Simulation summary

| compound | system | functional | remark | initial-state ΔBE(Zn 1s), avg. of the 3 atoms bonded to 3 O vs. avg. of all Zn [eV] | initial-state ΔBE(Zn 1s), avg. of the 18 atoms bonded to 4 O vs. avg. of all Zn [eV] | initial-state ΔBE(Zn 1s), avg. of the 3 atoms bonded to 5 O vs. avg. of all Zn [eV] |
|---|---|---|---|---|---|---|
| InGaZnO4 in a low-density amorphous state at 5.24 g/cm³ | 24 Zn atoms, pristine structure from quench run 6 | r²SCAN | not checked against measurements; a learned potential made the glass | 0.50 | -0.07 | -0.10 |